When KBiPb2O6 in I-42m is calculated with r2SCAN, the a is 5.848 angstrom and the Pb-site bond length averaged over the 6 nearest neighbours is 2.167 angstrom.
We ran PBEsol on C11Si in Cm and found that its average electron effective mass is 0.62 mₑ.
As measured, unstrained SnSe (phase not stated) has a band gap of 0.9 eV (indirect, bulk). When SnSe in P4_2/mmc (in the unit cell of PtSe) is calculated with r2SCAN, the theoretical band-gap energy is 0.00 eV.
We ran PBE+U on Li6MnB4O10 in P-1 and found that its largest atomic spin magnetic moment is 4.630 μB.